Within DFT (r2SCAN), gold diffusing interstitially in 3C-SiC (path: the lowest for long-range travel, charge +1) (remark: not checked against measurements) is found to have a migration barrier at a hydrostatic volumetric strain of -1.5% of 1.782 eV, a migration barrier at a hydrostatic volumetric strain of +1.5% of 1.694 eV, a lowest migration barrier over all orientations under -2% biaxial strain in the (001) plane of 1.739 eV, a lowest migration barrier over all orientations under +2% biaxial strain in the (001) plane of 1.601 eV, a lowest migration barrier over all orientations with uniaxial stress along [110] giving -1% strain of 1.651 eV and a lowest migration barrier over all orientations with uniaxial stress along [110] giving +1% strain of 1.585 eV.

Within DFT (r2SCAN), S migration by the interstitial mechanism in alpha-Al2O3 (R-3c) (path: the lowest for long-range travel, charge +2) (remark: a rival form or path lies close; not checked against measurements) is found to have a migration barrier at a hydrostatic volumetric strain of -1.5% of 2.373 eV, a migration barrier at a hydrostatic volumetric strain of +1.5% of 2.235 eV, a migration energy at -2% biaxial strain in the (001) plane of 2.337 eV, a lowest migration barrier over all orientations with uniaxial stress along [100] giving -1% strain of 2.196 eV and a lowest migration barrier over all orientations with uniaxial stress along [100] giving +1% strain of 2.210 eV.

O migration by the vacancy mechanism in wurtzite GaN (P63mc) (path: the lowest for long-range travel within one plane, on N's site, paired with a vacancy of N, charge +2) was studied in DFT (r2SCAN) (remark: the pair may not be bound; a rival form or path lies close; not checked against measurements), where its migration barrier at a hydrostatic volumetric strain of -1.5% equals 4.116 eV, its migration barrier at a hydrostatic volumetric strain of +1.5% equals 3.886 eV, its migration energy at -2% biaxial strain in the (001) plane equals 4.140 eV, its lowest migration barrier over all orientations with uniaxial stress along [100] giving -1% strain equals 4.023 eV and its lowest migration barrier over all orientations with uniaxial stress along [100] giving +1% strain equals 3.962 eV.